PtS2, sheet; GGA-PBE; electron affinity (EA): 4.57 eV
Bi2Se3, two-dimensional (2D) nanosheet; HSE06@PBE; electron affinity (EA): 4.91 eV
CrCl3, two-dimensional (2D) nanosheet; GGA-PBEsol; electron affinity (EA): 4.70 eV
Sn6MgZnO8, two-dimensional (2D) nanosheet, +4% biaxial strain in its plane; GGA-PBEsol (remark: doubtful); electron affinity (EA): 2.42 eV
CdPb3O4, two-dimensional (2D) nanosheet, +0.8% biaxial strain in its plane; LDA (remark: doubtful); electron affinity (EA): 2.90 eV
ZrTiSeS3O2, sheet; r²SCAN (remark: doubtful); electron affinity (EA): 4.55 eV
BiSbTe3, two-dimensional (2D) nanosheet; HSE06@PBE; electron affinity (EA): 4.08 eV
Zn2In2O5, two-dimensional (2D) nanosheet, on the lattice of Cd2In2O5; GGA-PBEsol; electron affinity (EA): 6.40 eV